Calculated properties

Formula & Symmetry & Method & Remark & Lowest optical phonon at the zone centre (negative if imaginary) [cm⁻¹] \\
\hline
HfTi2N2 & Immm & PET-OMAD-S (machine-learned potential) & - & 161.2 \\
Al$_3$CuFe$_2$ & P4/mmm & MACE-MPA-0 (machine-learned potential) & - & 132.6 \\
ordered Mg$_{1.5}$Zn$_{0.5}$In & P4/mmm & MACE-MPA-0 (machine-learned potential) & - & 44.57 \\
TiTaGe & I4/mmm & DFT (PBEsol) & - & 115.6 \\
Cu$_7$Ag$_2$ & Immm & EAM (force field) & - & 55.35 \\
W$_2$Sc$_2$C$_3$ & C2/m & DFT (PBEsol) & - & 113.0 \\
SnLa$_2$Se$_5$ & Pbam & MACE-MPA-0 (machine-learned potential) & - & 40.59 \\
In$_2$Au$_4$Sb & R$\bar{3}$m & DFT (r2SCAN) & doubtful: it relaxed to a cell whose proportions differ from the given one's by over 8% & 39.52 \\
Cu$_3$NiCo$_3$ & I4mm & EAM (force field) & - & 79.20 \\
AgSbS & Pnma & DFT (PBEsol) & - & 18.66 \\
Al$_5$CoTaTi$_3$ & P4mm & DFT (PBEsol) & - & 67.95 \\
Co$_3$Mn$_2$Si & Cmmm & PET-OMat-S (machine-learned potential) & - & 130.5 \\